crystal & symmetry & case & method & result \\
\hline
Ta2IrCo5 & Amm2, #38 & biaxial ε∥ = -1.2%, (010) plane & MACE-MPA-0 (machine-learned potential) & cell volume per atom 12.6 Å³/atom \\
YScN2 & P4/mmm, #123 & - & DFT-PBEsol & Hill-averaged shear modulus GH 140.7 GPa; Hill Young's modulus EH 337.3 GPa; elastic modulus C11 372.4 GPa; elastic modulus C12 94.05 GPa; elastic modulus C13 91.44 GPa; elastic modulus C33 379.6 GPa \\
Cd6ZnSeTe6 & Cm, #8 & - & DFT-PBEsol & electron band mass 0.05 m0 \\
alpha-titanium & P63/mmc, #194 & biaxial ε∥ = +1%, (0001) plane & DFT-PBE & near-Fermi-level density of states (DOS, window half-width ≈ 0.2 eV) 1.099 states/eV per atom; Fermi velocity averaged over the Fermi surface 2.701 10⁵ m/s; E(ε) − E(0) 1.309 meV/atom; mean in-plane stress (negative in compression) 1.844 GPa \\